Calculated properties

1. Ba2IrAu in Fm-3m: DFT (PBE) heat of formation -0.28 eV atom⁻¹
2. La3ScO6 in Ia-3: DFT (r2SCAN) heat of formation -3.65 eV atom⁻¹